Simulation summary

According to r2SCAN+D3(BJ), a two-dimensional crystal of BaBi2F12 (P-1, no. 2) (2 layers) (remark: doubtful) has a hole effective mass mh* harmonically averaged over directions of 7.043 m_e.

At the r2SCAN level, N on the O site (N_O) in RbYbO2 (R-3m, no. 166) (1 in 14) (remark: doubtful) shows a DOS near EF (about ±0.4 eV) of 2.026 states/eV per atom.

According to r2SCAN+rVV10, MgAs3P (Pc, no. 7) has a strong-absorption onset (α = 10 μm⁻¹) of 1.969 eV, a R(589 nm) of 36.07 %, a refractive index at a wavelength of 589 nm of 3.927, a k (589 nm) of 0.544, a refractive index at a wavelength of 193 nm of 1.690 and a k (193 nm) of 2.579.

According to HSE06, BaMg2S3 (Immm, no. 71) has a mean atomic volume of 23 Å^3/atom.

According to LDA, a neutral In vacancy (V_In) (site 4 of 4) in In4N3P (P3m1, no. 156) (32-atom cell, from the pure elements) (remark: doubtful: it includes the strain energy of another functional's geometry) has a defect formation enthalpy ΔHf of 4.8 eV.

According to r2SCAN+SOC, SrAuBi2(100) surface (P4/nmm, no. 129) (9.5 Å film) has a calculated band-gap energy of 0.0 eV.

According to r2SCAN, Ta2WO6(001) surface (P4_2/mnm, no. 136) (12.7 Å film) has a DOS near EF (about ±0.2 eV) of 0.441 states/eV per atom.

At the HISS level, Rb5Au3O2(100) surface (Pbam, no. 55) (14.6 Å film) shows an IP of 3.8 eV.